bare noncrystalline HfO₂, reaction Hf(OtBu)4 → Hf(OtBu)3* + OtBu* (Hf(OtBu)4 = tetrakis(tert-butoxo)hafnium), 1.19 nm² supercell | r2SCAN+rVV10 (remark: this method missed its lab check on barriers; crowded by its periodic images; one patch of a glass that a learned potential made) | activation barrier from the adsorbed state: 0.47 eV | E_TS relative to the separated reactants: -3.25 eV
pristine TiN(100), reaction C4H7O* + H2O → butanal + OH* at a full inhibitor layer of butanal (bound by butanal → C4H7O* + ½ H2; 5.6 per nm²), 1.78 nm² supercell | optB88-vdW//r2SCAN+rVV10 (remark: r2SCAN+rVV10 missed its lab check on layers' densities and losses; includes a rearrangement of the surface) | activation barrier from the adsorbed state: 0.71 eV